First-principles data

With rev-vdW-DF2, we obtain for the reaction MoO2Cl2* + BH2* → MoO2Cl* + BH2Cl* on Mo(110) (remark: this method missed its lab check; no saddle was found on the path) an energy of the proposed path's top above the separately adsorbed reactants of 1.08 eV.